Calculated properties

With hybrid DFT (HSE06), we obtain for monoclinic Ge₃MoTe₃O₂F₁₆ in C2, No. 5 a calculated minimum direct energy gap of 2.74 eV.
Calculations on U3V2O11(SeO4)3 in C2 with hybrid DFT (HSE06) yield a calculated minimum direct energy gap of 3.65 eV and a calculated energy gap including spin-orbit interaction of 3.60 eV.
With hybrid DFT (HSE06), we obtain for orthorhombic TiSc₂O₅ in Cmc2₁, No. 36 a calculated minimum direct energy gap of 5.09 eV, a calculated density of 3.64 g/cm3 and a decomposition energy ΔE_d (compound minus competing phases) of -6 meV/atom.
With HSE06+D3, we obtain for UGeTe4 in Cmc21 a calculated minimum direct energy gap of 1.15 eV, a calculated density of 7.70 g/cm3 and a decomposition energy ΔE_d (compound minus competing phases) of 32 meV/atom.
With hybrid DFT (HSE06), we obtain for monoclinic Ac₄SbSi₂O₈Br in P2₁/m, No. 11 a calculated minimum direct energy gap of 2.99 eV and a calculated energy gap including spin-orbit interaction of 2.86 eV.
Calculations on tetragonal B₂AsP in I-42d, No. 122 with DFT (r2SCAN) yield a calculated minimum direct energy gap of 1.55 eV.
Calculations on orthorhombic CaGe₂S₅ in Cmce, No. 64 with hybrid DFT (HSE06) yield a calculated minimum direct energy gap of 3.10 eV.
With hybrid DFT (HSE06), we obtain for tetragonal ZnCs₃Cl₅ in I4/mcm, No. 140 a calculated minimum direct energy gap of 5.79 eV.
Calculations on monoclinic Ag₂Li₄Na₃As₃ in Cc, No. 9 with hybrid DFT (HSE06) yield a calculated minimum direct energy gap of 0.84 eV and a calculated energy gap including spin-orbit interaction of 0.77 eV.
Calculations on rhombohedral TlNi₂GeO₇As in R-3, No. 148 with r2SCAN+U yield a calculated minimum direct energy gap of 3.67 eV.
With hybrid DFT (HSE06), we obtain for cubic AlGa₃Sb₄ in P-43m, No. 215 a calculated minimum direct energy gap of 1.09 eV and a calculated energy gap including spin-orbit interaction of 0.82 eV.
Calculations on orthorhombic Be₃Zn₂HgTe₆ in Pmc2₁, No. 26 with DFT (r2SCAN) yield a calculated minimum direct energy gap of 1.54 eV.